Computed values

We ran DFT-r2SCAN on Bi2 Pd2 Sr1 [P1̄] and found that its DOS within ~0.4 eV of EF is 0.448 states/eV per atom.
When an oxygen substitutional on fluorine (O_F) in Cl2 F1 Fe1 K1 [P4/mmm] (substitution level 1/6) is calculated with DFT-PBEsol, the ΔE_sub is 0.7 eV.
When an isolated sheet of Pd1 Pt3 S8 [R3̄m] (1-layer slab) is calculated with HSE06+D3, the average nearest-neighbour interatomic distance is 2.369 Å, the thickness between the outermost atoms is 2.467 Å and the a-axis length is 7.010 Å.
We ran HISS on a (101̄0)-oriented Ca3 Ga3 Ge2 Mn1 surface [P6̄2m] (18.1 Å thick) and found that its electron work function is 2.9 eV.